Compound	Symmetry	Case	Theory	Remark	Surface energy [J/m^2]
tetragonal LaBi3	I4/mmm, no. 139	(100) surface, 4.7 Å film	HSE06	doubtful: it includes the strain energy of another functional's geometry	0.54
orthorhombic Ba2Ag	Pnma, no. 62	(010) surface, 7.1 Å film	PET-MAD-S 1.6 (machine-learned potential)	-	0.44
orthorhombic Y3Cu2	Cmmm, no. 65	(100) surface, 8.9 Å film	PET-OMAD-S (machine-learned potential)	-	1.12
tetragonal Sr2CaBN3	P4/mmm, no. 123	(110) surface, 5.2 Å film	HSE06	-	0.52
monoclinic AcLaS4	Cm, no. 8	(010) surface, 10.3 Å film	SCAN	doubtful: it includes the strain energy of another functional's geometry	0.62
tetragonal ReGaSi	P4/nmm, no. 129	(110) surface, 9.0 Å film	r2SCAN	-	2.14
chalcopyrite LiAlTe2	-	(110) surface, 20.2 Å film	PET-MAD-S 1.6+D3(BJ) (machine-learned potential)	-	0.50
TiMnO4	P2/c	(001) surface, 9.7 Å film	HSE06	not the ground state	1.31